Simulation summary

Crystal; Symmetry; Case; Functional; Average lattice thermal conductivity at 300 K from the Boltzmann transport equation (HSE06) [W/(m·K)]; Smallest eigenvalue of κ_lat (HSE06, phonon BTE, T = 300 K) [W/(m·K)]; Highest-to-lowest directional ratio of lattice thermal conductivity κ_l at 300 K obtained by solving the BTE with HSE06; Average phonon linewidth-to-frequency ratio at 300 K from the Boltzmann transport equation with HSE06 [%]; Proportion of lattice thermal conductivity due to interband phonon tunnelling at 300 K (Boltzmann transport, HSE06) [%]
Na3TaNb2O6; P-6m2; temperature: 300; Boltzmann equation in the hybrid HSE06; 29.00; 3.86; 10.78; 0.94; 0.80
zinc blende magnesium sulfide; -; temperature: 300; Boltzmann equation in the hybrid HSE06; 42.27; 42.27; 1.00; 0.64; 0.45